zincblende indium phosphide, Al hopping between interstitial positions, path: the lowest for long-range travel, charge +1 by HSE06 -> activation energy for migration 0.89 eV
equilibrium [WO₃(H₃SiO₄)]⁻ + H₄SiO₄ ⇌ [WO₂(H₃SiO₄)₂(OH)]⁻ in aqueous solution, ligand, in any protonation state: silicate by r2SCAN-D4/SMD//B3LYP-D4 with no outer waters (remark: not checked against measurements, and ωB97M-V/SMD's mean absolute error on binding constants is 9.3 log units) -> base-10 logarithm of the equilibrium constant at 25 °C 0.3
rhombohedral LaAlO3 (space group R-3c), interstitial Au by DD-RSH-CAM (remark: a lower state may be missing; this method missed its lab check on levels) -> ZPL energy for electron capture by the +2 charge state 3.61 eV, structural relaxation energy after a defect of charge +2 captures an electron 1.53 eV, mean phonon energy of the q → q − 1 electron-capture transition with q = +2 75 meV, S (Huang–Rhys, lower bound) for e⁻ capture at q = +2 20.6, classical CC-diagram barrier to nonradiative electron trapping by a defect of charge +2 0.70 eV, peak photon energy emitted if electron capture by the +2 charge state is radiative 2.07 eV
gaseous AlPhCl2, name: dichloro(phenyl)aluminium by binary-encounter-Bethe (BEB) theory on G0W0 levels//ωB97X-D3(BJ) (remark: not checked against measurements) -> electron-impact TICS at 10 eV 0.132 Å², electron-impact TICS at 12 eV 0.888 Å², electron-impact TICS at 15 eV 3.65 Å², electron-impact TICS at 20 eV 9.07 Å², electron-impact TICS at 30 eV 16.5 Å², electron-impact TICS at 50 eV 22.3 Å²
near-interface Zn-O bond in amorphous Al₂O₃/ZnO(112̄0), 0.1 Å into the ZnO from interface 1, total charge 0, reaction: Zn-O + H2 → Zn-H + H-O by HSE06 (remark: one path at one site in one model; not checked against measurements) -> reverse activation energy 0.41 eV
In-Ga-O in the amorphous phase (In:Ga at. ratio 1:2), Ga atom (bonded to 5 O; 3.36 Å from the defect) at an O vacancy holding one H (charge +1; as H on metal; the missing O was bonded to 1 In and 3 Ga; nearest metals Ga at 1.9 Å, Ga at 1.9 Å, Ga at 2.2 Å, In at 2.3 Å and Ga at 3.4 Å) by r²SCAN (remark: not checked against measurements; a learned potential made the glass; without the cell's charged background, about 0.2 eV higher per unit of positive charge; with the core hole its sign may differ) -> initial-state contribution to the Ga 1s binding energy shift from the average over Ga atoms in the defect-free film -0.53 eV, defect-induced initial-state shift in the Ga 1s binding energy of the same atom 0.07 eV
(001)-oriented polar orthorhombic Hf₀.₅Zr₀.₅O₂ (space group Pca2_1) between short-circuited vanadium-terminated VN(111) electrodes, 8 cation planes thick, ordered alloy, rock-salt VN strained to fit the film, abrupt single-domain model, polarization counted from cubic fluorite, polarized from bottom to top, with one O moved from the film's outermost layer into the electrode at the bottom interface, one per 79 Å², neutral cell by RPBE on r2SCAN+rVV10 geometries (remark: the same calculation in r2SCAN+rVV10 missed its lab check; an electrode reconstructed; the defect may be spread over several sites) -> energy to remove that O from the film and insert it into the electrode 0.78 eV
MgZn₇Se₈ (space group F4̄3m), Sb incorporated on the Zn sublattice, an ordered alloy, on the 4b site with 4 Se neighbours at a mean 2.47 Å by HSE06 -> highest stable charge state 2 e